Simulation summary

ScNiAl₂ (Cmcm)
functional: DFT (LDA)
D(E) averaged from about 0.2 eV below to about 0.2 eV above EF: 0.432 states/eV per atom

Sc₃ZrCu₂ (P4/mmm), ε_biax = +2.4% in the (001) plane, all other strains zero
functional: DFT-r2SCAN
D(E) averaged from about 0.2 eV below to about 0.2 eV above EF: 0.871 states/eV per atom
total energy per atom referenced to zero strain: 13.40 meV atom⁻¹
half-trace of the in-plane stress tensor (compression negative): 4.352 GPa

NiAg₂ (I4/mmm)
functional: LDA (VWN)
remark: doubtful: the average over energy may be far from the value at the Fermi level itself, and can even change the other way
D(E) averaged from about 0.2 eV below to about 0.2 eV above EF: 0.758 states/eV per atom
average Fermi velocity: 4.043 10⁵ m/s

ScO₂ (P1̄), +2% uniaxial deformation along [001]
functional: r2SCAN+D3(BJ)
D(E) averaged from about 0.2 eV below to about 0.2 eV above EF: 0.306 states/eV per atom
total energy per atom referenced to zero strain: 1.875 meV atom⁻¹
uniaxial stress σ (positive in tension): 2.804 GPa

Ru2CuAl (P4/mmm)
functional: DFT-PBEsol
D(E) averaged from about 0.2 eV below to about 0.2 eV above EF: 0.817 states/eV per atom
average Fermi velocity: 3.868 10⁵ m/s
shear modulus (VRH average): 109.3 GPa
Hill-averaged Young's modulus: 283.6 GPa
elastic constant C11: 430.5 GPa
elastic constant C12: 74.18 GPa

Cu₃AlS₄ (I4̄2m)
functional: DFT-r2SCAN
D(E) averaged from about 0.2 eV below to about 0.2 eV above EF: 0.699 states/eV per atom

Ca2HgPb (Fm-3m), on the lattice of Ca2HgGe
functional: DFT-PBEsol
D(E) averaged from about 0.2 eV below to about 0.2 eV above EF: 0.244 states/eV per atom
average Fermi velocity: 5.206 10⁵ m/s

In3Ga2N4As (R3m), +2.25% uniaxial strain along [0001]
functional: DFT (LDA)
D(E) averaged from about 0.2 eV below to about 0.2 eV above EF: 0.041 states/eV per atom

Y₂PdNiAl₄ (Amm2)
functional: DFT-r2SCAN
D(E) averaged from about 0.2 eV below to about 0.2 eV above EF: 0.400 states/eV per atom

LaIr₂B₂N (I4/mmm), +1.6% axial strain along [001] at fixed cross-section
functional: optB88-vdW
D(E) averaged from about 0.2 eV below to about 0.2 eV above EF: 0.192 states/eV per atom
total energy per atom referenced to zero strain: 3.401 meV atom⁻¹
uniaxial stress σ (positive in tension): 5.475 GPa

InB₃P₃As (P3m1)
functional: DFT (LDA)
D(E) averaged from about 0.2 eV below to about 0.2 eV above EF: 0.192 states/eV per atom

Sc2AlP (Cmcm)
functional: LAK
D(E) averaged from about 0.2 eV below to about 0.2 eV above EF: 0.347 states/eV per atom

Ti4C2GeAl (P-6m2)
functional: WC
D(E) averaged from about 0.2 eV below to about 0.2 eV above EF: 0.393 states/eV per atom

PdNiTe₄ (P2/m), shear strain of +6.75% between the [001] and [010] directions
functional: OFR2
D(E) averaged from about 0.2 eV below to about 0.2 eV above EF: 0.489 states/eV per atom

Sc₂AgSn (Fm3̄m)
functional: vdW-DF-cx
D(E) averaged from about 0.2 eV below to about 0.2 eV above EF: 1.074 states/eV per atom
average Fermi velocity: 1.907 10⁵ m/s
shear modulus (VRH average): 32.36 GPa
Hill-averaged Young's modulus: 86.44 GPa
elastic constant C11: 105.1 GPa
elastic constant C12: 78.98 GPa

Ta₂TiC₃ (I4/mmm)
functional: vdW-DF2
D(E) averaged from about 0.2 eV below to about 0.2 eV above EF: 0.360 states/eV per atom

FeMg₂ (Cmcm)
functional: DFT-r2SCAN
D(E) averaged from about 0.2 eV below to about 0.2 eV above EF: 0.474 states/eV per atom
DOS spin polarization near EF: -31.45 %
maximum local spin moment: 2.884 μB

Ta₄V₂C₃ (P3m1)
functional: r2SCAN-L
D(E) averaged from about 0.2 eV below to about 0.2 eV above EF: 0.347 states/eV per atom

V6PdSb (Pm-3)
functional: DFT-PBEsol
remark: doubtful: two programs disagree under PBEsol
D(E) averaged from about 0.2 eV below to about 0.2 eV above EF: 1.700 states/eV per atom

W₂Mo₄RuRh (Pmmm)
functional: DFT-PBEsol
D(E) averaged from about 0.2 eV below to about 0.2 eV above EF: 1.126 states/eV per atom
shear modulus (VRH average): 112.2 GPa
Hill-averaged Young's modulus: 299.1 GPa
VRH Poisson's ratio: 0.333
polycrystalline longitudinal sound velocity: 5.837 km/s
transverse acoustic velocity vT in polycrystalline form: 2.919 km/s

L12 TiIr3 (Pm-3m), -1% biaxial strain in the (001) plane
functional: DFT-HSE06
D(E) averaged from about 0.2 eV below to about 0.2 eV above EF: 0.486 states/eV per atom
average Fermi velocity: 5.780 10⁵ m/s
total energy per atom referenced to zero strain: 4.838 meV atom⁻¹
half-trace of the in-plane stress tensor (compression negative): -5.638 GPa

MoPt₃ (I4/mmm)
functional: DFT-HSE06
D(E) averaged from about 0.2 eV below to about 0.2 eV above EF: 0.537 states/eV per atom
average Fermi velocity: 5.816 10⁵ m/s

TiCuAl2 (Fm-3m)
functional: PBEsol+SOC
D(E) averaged from about 0.2 eV below to about 0.2 eV above EF: 0.856 states/eV per atom

ScSi2 (Cmcm)
functional: DFT-r2SCAN
D(E) averaged from about 0.2 eV below to about 0.2 eV above EF: 0.351 states/eV per atom